Computed values

## V$_{12}$CoSi$_3$ (Pmmm)
r2SCAN results
C11: 356 GPa
C12: 135 GPa
C13: 138 GPa
C22: 374 GPa
C23: 124 GPa
C33: 384 GPa

## ScTiW$_2$C$_3$ (Cm)
r2SCAN results
C46: -6.6 GPa